{"formula": "MoGeSi", "sg": "P21/m", "case": "+3% uniaxial strain along [100]", "xc": "PET-OMat-S (machine-learned potential)", "volume per atom [Å³ per atom]": 15}
{"formula": "Sn2S3Se", "sg": "No. 44", "case": "uniaxially strained by +2.4% along [100], zero transverse strain", "xc": "DFT (PBEsol)", "remark": "doubtful", "direction-averaged hole mass m_h (harmonic mean) [m_0]": 0.756}
{"formula": "magnesium metasilicate (MgSiO3)", "sg": "No. 161", "xc": "DFT (PBEsol)", "CBM effective mass [m_0]": 0.43}
{"formula": "Cs2Ge2Cl3Br3", "sg": "No. 8", "xc": "revPBE", "remark": "doubtful: the gap is so narrow that the bands may be inverted", "direction-averaged hole mass m_h (harmonic mean) [m_0]": 0.028}
{"formula": "HfZrGe2O8", "sg": "No. 82", "case": "uniaxial strain ∥ [110]: -1.5%", "xc": "MACE-MPA-0 (machine-learned potential)", "volume per atom [Å³ per atom]": 11}
{"formula": "AgH4GaO4", "sg": "No. 10", "xc": "PBE+D3", "CBM effective mass [m_0]": 0.36}
{"formula": "tetragonal BiOBr", "sg": "P4/nmm", "case": "+1.5% uniaxial strain along [100], other dimensions held", "xc": "HSE03", "calculated minimum vertical band gap [eV]": 2.982, "experiment": "unstrained BiOBr (P4/nmm): smallest direct gap = 3.0 eV (293 K, optical absorption)"}
{"formula": "Zr2Cd", "sg": "No. 139", "case": "in the unit cell of Zr2Ag", "xc": "DFT (PBEsol)", "basal-plane resistivity scaling figure of merit (ρ_0λ) [10⁻¹⁶ Ω m²]": 10.22, "ρλ product along [001] [10⁻¹⁶ Ω m²]": 11.13}